Crystal & Space group & Method & Result \\
\hline
monoclinic Ca$_2$ZnSn$_2$ & C2/m & DFT (r2SCAN) & Zn–Sn nearest-neighbor distance 2.71 angstrom; Ca–Sn nearest-neighbor distance 3.26 angstrom \\
orthorhombic Rb$_2$TlGeBr$_5$ & Cmc2$_1$ & r²SCAN+rVV10 & Ge–Br nearest-neighbor distance 2.50 angstrom; Tl–Br nearest-neighbor distance 3.08 angstrom; Rb–Br nearest-neighbor distance 3.36 angstrom \\
orthorhombic Ba$_2$MgSb$_2$ & Cmc2$_1$ & r²SCAN+rVV10 & Mg–Sb nearest-neighbor distance 2.89 angstrom; Ba–Sb nearest-neighbor distance 3.39 angstrom \\
tetragonal Pt$_3$AgGa$_2$ & P4/mmm & DFT (r2SCAN) & Pt–Ga nearest-neighbor distance 2.58 angstrom; NN Ag–Ag separation 2.87 angstrom \\
hexagonal YPdGa & P-62m & DFT (r2SCAN) & Pd–Ga nearest-neighbor distance 2.65 angstrom; Y–Pd nearest-neighbor distance 2.92 angstrom \\
cubic NiPSe & P2$_1$3 & DFT (r2SCAN) & Ni–P nearest-neighbor distance 2.31 angstrom; P–Se nearest-neighbor distance 2.31 angstrom \\
orthorhombic Sc$_3$RuCu$_2$ & Cmmm & DFT (r2SCAN) & Sc–Ru nearest-neighbor distance 2.75 angstrom; Sc–Cu nearest-neighbor distance 2.78 angstrom \\
orthorhombic CoRh$_2$Ir & Pmmm & DFT (r2SCAN) & NN Rh–Rh separation 2.58 angstrom; Co–Ir nearest-neighbor distance 2.64 angstrom \\
MgRh3 & Imm2 & DFT (r2SCAN) & Mg–Rh nearest-neighbor distance 2.64 angstrom; NN Rh–Rh separation 2.67 angstrom \\
CsK2O & P-1 & r²SCAN+rVV10 & K–O nearest-neighbor distance 2.61 angstrom; Cs–O nearest-neighbor distance 2.84 angstrom \\
NpP2O7 & Pa-3 & DFT (r2SCAN) & P–O nearest-neighbor distance 1.51 angstrom; Np–O nearest-neighbor distance 2.22 angstrom \\
orthorhombic Fr$_2$CuVS$_4$ & Fddd & r²SCAN+rVV10 & V–S nearest-neighbor distance 2.17 angstrom; Cu–S nearest-neighbor distance 2.28 angstrom; Fr–S nearest-neighbor distance 3.53 angstrom \\
CuScOS & R-3m & DFT (r2SCAN) & Sc–O nearest-neighbor distance 2.09 angstrom; Cu–S nearest-neighbor distance 2.31 angstrom \\
NiTi2O2(PO4)2 & P21/c & r²SCAN+U & P–O nearest-neighbor distance 1.53 angstrom; Ti–O nearest-neighbor distance 1.75 angstrom; Ni–O nearest-neighbor distance 2.04 angstrom \\
Ba2PtBi5 & I4mm & r²SCAN+rVV10 & Pt–Bi nearest-neighbor distance 2.74 angstrom; Ba–Bi nearest-neighbor distance 3.59 angstrom \\
orthorhombic Sr$_4$Al$_5$Ge$_6$ & Cmc2$_1$ & DFT (r2SCAN) & Al–Ge nearest-neighbor distance 2.51 angstrom; NN Ge–Ge separation 2.59 angstrom; Sr–Ge nearest-neighbor distance 3.11 angstrom \\
orthorhombic Ta$_{14}$NbSn & Cmmm & DFT (r2SCAN) & NN Ta–Ta separation 2.78 angstrom; Ta–Nb nearest-neighbor distance 2.86 angstrom; Ta–Sn nearest-neighbor distance 2.88 angstrom \\
triclinic C$_5$H$_7$BrO$_2$Pd & P-1 & r²SCAN+rVV10 & H–C nearest-neighbor distance 1.08 angstrom; C–O nearest-neighbor distance 1.21 angstrom; Pd–C nearest-neighbor distance 2.11 angstrom; Pd–Br nearest-neighbor distance 2.52 angstrom \\
CuSO4·H2O & P-1 & r²SCAN+U+rVV10 & H–O nearest-neighbor distance 0.98 angstrom; S–O nearest-neighbor distance 1.46 angstrom; Cu–O nearest-neighbor distance 1.94 angstrom \\
Cs2LiGeCl5 & Cmc21 & r²SCAN+rVV10 & Li–Cl nearest-neighbor distance 2.28 angstrom; Ge–Cl nearest-neighbor distance 2.39 angstrom; Cs–Cl nearest-neighbor distance 3.32 angstrom \\
La2Rh3ZnGe4 & P-4m2 & DFT (r2SCAN) & Rh–Ge nearest-neighbor distance 2.46 angstrom; Zn–Ge nearest-neighbor distance 2.56 angstrom; La–Ge nearest-neighbor distance 3.28 angstrom \\
MnNi4Sn & C2/m & DFT (r2SCAN) & NN Ni–Ni separation 2.48 angstrom; Mn–Ni nearest-neighbor distance 2.54 angstrom; Ni–Sn nearest-neighbor distance 2.60 angstrom \\
tetragonal VCrPt$_6$ & P4/mmm & DFT (r2SCAN) & NN Pt–Pt separation 2.73 angstrom; V–Pt nearest-neighbor distance 2.73 angstrom; Cr–Pt nearest-neighbor distance 2.75 angstrom \\
monoclinic ordered AgTe$_{0.5}$Se$_{1.5}$ & Cc & r²SCAN+rVV10 & Te–Se nearest-neighbor distance 2.66 angstrom; Ag–Se nearest-neighbor distance 2.70 angstrom \\
rhombohedral Na$_3$Sc$_3$ZrS$_8$ & R-3m & DFT (r2SCAN) & Zr–S nearest-neighbor distance 2.58 angstrom; Sc–S nearest-neighbor distance 2.59 angstrom; Na–S nearest-neighbor distance 2.87 angstrom \\
Cs2Pt(IO3)6 & R-3 & DFT (r2SCAN) & I–O nearest-neighbor distance 1.79 angstrom; Pt–O nearest-neighbor distance 2.00 angstrom; Cs–O nearest-neighbor distance 3.07 angstrom \\
rhombohedral MnSnTe$_2$ & R-3m & r²SCAN+rVV10 & Mn–Te nearest-neighbor distance 2.93 angstrom; Sn–Te nearest-neighbor distance 3.15 angstrom \\
monoclinic BaYb$_2$Si$_3$O$_{10}$ & P2$_1$/m & DFT (r2SCAN) & Si–O nearest-neighbor distance 1.60 angstrom; Yb–O nearest-neighbor distance 2.16 angstrom; Ba–O nearest-neighbor distance 2.70 angstrom \\
HfRhPtZn & I-4m2 & DFT (r2SCAN) & Hf–Pt nearest-neighbor distance 2.75 angstrom; Hf–Rh nearest-neighbor distance 2.75 angstrom; Rh–Zn nearest-neighbor distance 2.75 angstrom \\
Ti2MoCu & P4/mmm & DFT (r2SCAN) & Ti–Mo nearest-neighbor distance 2.68 angstrom; Ti–Cu nearest-neighbor distance 2.72 angstrom \\
tetragonal CoMnAlO$_4$ & P4$_1$22 & r²SCAN+U & Al–O nearest-neighbor distance 1.79 angstrom; Mn–O nearest-neighbor distance 1.94 angstrom; Co–O nearest-neighbor distance 2.04 angstrom \\
InAlCrF6 & C2 & r²SCAN+U & Al–F nearest-neighbor distance 1.78 angstrom; Cr–F nearest-neighbor distance 2.00 angstrom; In–F nearest-neighbor distance 2.58 angstrom \\